First-principles data

Q: What does vdW-DF-C09 give for Sc3ZnO (space group Pm-3m)?
A: The formation enthalpy is -1.58 eV atom⁻¹.

Task: estimate the MACE-MPA-0+D3(BJ) (machine-learned potential) result for Sb4Se4TeS (space group P2/m) (-0.5% biaxial strain in the (001) plane) (remark: without LO-TO splitting).
Answer: ω_max(Γ) 209 cm^-1

Task: estimate the r²SCAN result for Al3Ge2Mg3Pt (space group P-62m).
Answer: phonon-limited basal-plane resistivity at 300 K 15.76 micro-ohm cm, ρph(300 K) along c 9.520 micro-ohm cm, λ 0.218 and electron mean free path at 300 K 18.99 nm

Q: What does r²SCAN give for InO8SbV2 (space group P2)?
A: The minimum optical phonon frequency ω_min at the Γ point (imaginary modes negative) is 10.25 cm^-1.

Task: estimate the AM05 result for InLaSc2Te2 (space group P4mm).
Answer: mean atomic volume 26.7 Å^3/atom

Task: estimate the PET-OMAD-S (machine-learned potential) result for MoSi6Ti2 (space group C222).
Answer: formation enthalpy -0.64 eV atom⁻¹

Q: What does HSE give for PtTe2 (space group P-3m1) (biaxially strained by -2.4% in the (0001) plane)?
A: The DOS near EF (about ±0.2 eV) is 0.266 states/eV per atom, the mean Fermi speed is 4.285 10⁵ m/s, the ΔE vs. the undeformed cell is 13.89 meV per atom and the average in-plane normal stress (+ tensile, − compressive) is -2.808 GPa.

Q: What does GGA-PBEsol give for MoB3 (space group R-3m) (remark: without LO-TO splitting)?
A: The ω_max(Γ) is 970 cm^-1.

Task: estimate the HSE result for SrGeCl6 (space group Fm-3m).
Answer: mean atomic volume 34.8 Å^3/atom

Task: estimate the HSE result for InSc2Zn (space group Fm-3m).
Answer: theoretical electronic band gap 0.00 eV

Task: estimate the HSE result for FeNiZn2 (space group P4/mmm).
Answer: net spin moment 0.68 μ_B/atom

Task: estimate the rVV10 result for MnCoS2 (space group P-4m2).
Answer: theoretical electronic band gap 0.00 eV

Q: What does r²SCAN give for B2NP (space group I-42d) (at 6 GPa)?
A: The minimum optical phonon frequency ω_min at the Γ point (imaginary modes negative) is 414.8 cm^-1, the κl,avg (300 K) is 224.7 W m-1 K-1, the 300 K lattice thermal conductivity (LTC) transverse to the c axis is 232.6 W m-1 K-1, the κph ∥ c at 300 K is 209.0 W m-1 K-1 and the κl,avg (300 K, no isotope scattering) is 243.6 W m-1 K-1.

Q: What does GGA-PBEsol give for O6PbSc2Sn (space group R3)?
A: The crystal density is 6.575 g/cm³, the average nearest-neighbor distance ⟨dNN⟩ is 2.095 angstrom, the lattice parameter a is 5.527 angstrom, the cell parameter along the c axis is 14.66 angstrom and the mean Sc-site bond distance (CN = 6) is 2.132 angstrom.

Task: estimate the GGA-PBEsol result for ordered In0.75Al0.25As0.5Sb0.5 (space group Cmm2).
Answer: K0 51 GPa

Q: What does GGA-PBEsol give for SrCaAuCu (space group Amm2)?
A: The minimum optical phonon frequency ω_min at the Γ point (imaginary modes negative) is 88.22 cm^-1, the λ is 0.251 and the electron mean free path at 300 K is 11.72 nm.